Task: estimate the r²SCAN+rVV10 result for the band of the N-H stretch of weakly hydrogen-bonded NH bonded to two Si (mixed with the N-H stretch of hydrogen-bonded NH bonded to two Si; one mode per cell) at the reacting site after the step Mo(CO)6 → Mo(CO)5* + CO on β-phase Si3N4 (0001) surface with areal densities of 6.0 NH2/nm² and 6.0 NH/nm² (slab model with a cell area of 1.5 nm²) (remark: the product may have lower forms).
Answer: bond length averaged over the stretching bonds 1.016 Å, Cartesian IFC between the bonded atoms in the bond direction 39.8 eV/Å², contrib. of named motion to band 73 % and HB length (H...N) 2.40 Å

Q: What does scalar-relativistic PBE0 give for an isolated system of one neutral rhodium atom and one neutral silver atom (state: lowest found, energy reference: free atoms) (remark: not checked against measurements)?
A: The interaction energy at a separation of 1.4 Å is 37.27 eV, the interaction energy at a separation of 1.5 Å is 23.72 eV, the interaction energy at a separation of 1.6 Å is 14.99 eV, the interaction energy at a separation of 1.8 Å is 5.502 eV, the interaction energy at a separation of 2 Å is 1.114 eV and the interaction energy at a separation of 2.2 Å is -0.781 eV.